compound; system; theory; remark; nearest-neighbour Ag–O distance, charge state -3 [Å]; nearest-neighbour Ag–O distance, charge state -4 [Å]
hafnon (hafnium silicate); interstitial silver atom (Ag_i); r2SCAN meta-GGA; this charge state isn't settled; 2.16; 2.12